Computed values

With LAK, we obtain for Pb2Sn2HgS5 (space group Cm) (remark: doubtful: it includes the strain energy of another functional's geometry) a ΔHf of -0.5 eV/atom.
With r2SCAN, we obtain for IrPtNiSi3 (space group R3m) a ΔHf of -0.4 eV/atom.
With MACE-MPA-0 (machine-learned potential), we obtain for LiScIrSb (space group F-43m) a ΔHf of -0.8 eV/atom.
Calculations on NiRh4Al5 (space group P4/m) with r2SCAN yield a ΔHf of -1.0 eV/atom.
Calculations on Ba2PdPtTe2 (space group Pc) with HSE06 yield a ΔHf of -1.4 eV/atom.
Calculations on Mg2ZnS2Te (space group Cmc21) with r2SCAN yield a ΔHf of -1.2 eV/atom.
Calculations on CsSc2F7 (space group Cmmm) with LDA (remark: doubtful: it includes the strain energy of another functional's geometry) yield a ΔHf of -4.0 eV/atom.
Calculations on KTlAgTaSe4 (space group I222) with r2SCAN yield a ΔHf of -0.8 eV/atom.
Calculations on TaSi5C6 (space group P3m1) with HSE06 yield a ΔHf of -0.2 eV/atom.
With HSE06, we obtain for BaAg2PtSi (space group I4mm) a ΔHf of -0.4 eV/atom.
Calculations on HfTeHBr (space group R3m) with HSE06+D3(BJ) yield a ΔHf of -1.1 eV/atom.
With LDA, we obtain for Cs4MoWO4S4 (space group C2) (remark: doubtful: it includes the strain energy of another functional's geometry) a ΔHf of -1.8 eV/atom.
Calculations on La2AgAu (space group Amm2) with HSE06 (remark: doubtful: it includes the strain energy of another functional's geometry) yield a ΔHf of -0.6 eV/atom.
Calculations on SrPb4Se4S (space group Immm) with MACE-MPA-0 (machine-learned potential) yield a ΔHf of -0.9 eV/atom.
With HSE06, we obtain for In2Ga3As3Bi2 (space group R3m) a ΔHf of -0.2 eV/atom.
With HSE06+D3(BJ), we obtain for Pt4TeS3Se4 (space group Cm) (remark: doubtful: it relaxed to a cell whose proportions differ from the given one's by over 8%) a ΔHf of -0.5 eV/atom.
Calculations on La2H2Te2SeS (space group Pm) with PBEsol yield a ΔHf of -1.1 eV/atom.
Calculations on V3CoIr2 (space group C2/m) with MACE-MPA-0 (machine-learned potential) yield a ΔHf of -0.4 eV/atom.
With r2SCAN, we obtain for Al4CS4 (space group Cmc21) a ΔHf of -1.0 eV/atom.
Calculations on Ca2LaTaO6 (space group C2/m) with PBEsol yield a ΔHf of -3.2 eV/atom.
With LDA, we obtain for ZrWN (space group Imma) a ΔHf of -1.0 eV/atom.
With r2SCAN, we obtain for Hf2WN3 (space group I4/mmm) a ΔHf of -1.2 eV/atom.
With PET-MAD-S 1.6 (machine-learned potential), we obtain for InAlBSb3 (space group Cm) a ΔHf of 0.1 eV/atom.
With r²SCAN+D3(BJ)+SOC, we obtain for CuAlSiSe4 (space group I-4) a ΔHf of -0.6 eV/atom.
Calculations on SrMgAgSi2 (space group I-4m2) with PBEsol yield a ΔHf of -0.4 eV/atom.
Calculations on Hf2Ti2CN3 (space group Cmmm) with MACE-MPA-0 (machine-learned potential) yield a ΔHf of -1.6 eV/atom.
With optB88-vdW, we obtain for Ga2SeI4 (space group I4/mmm) a ΔHf of -0.5 eV/atom.
With r²SCAN-L, we obtain for LaPt4Al3 (space group R-3m) (remark: doubtful: it includes the strain energy of another functional's geometry) a ΔHf of -1.1 eV/atom.
Calculations on InScY4Sb6 (space group Cm) with MS-B86bl (remark: doubtful: it includes the strain energy of another functional's geometry) yield a ΔHf of -0.7 eV/atom.
With PET-MAD-S 1.6 (machine-learned potential), we obtain for Fr2RbK3H6 (space group Cm) a ΔHf of -0.2 eV/atom.
Calculations on NaRb2TlCl6 (space group R-3) with r2SCAN yield a ΔHf of -1.7 eV/atom.
Calculations on Fr2NaAlF6 (space group Fm-3m) with PBEsol yield a ΔHf of -3.1 eV/atom.